- ordered Sn₀.₂Si₀.₈C (R3m): PBEsol mean atomic volume 11.4 Å3/atom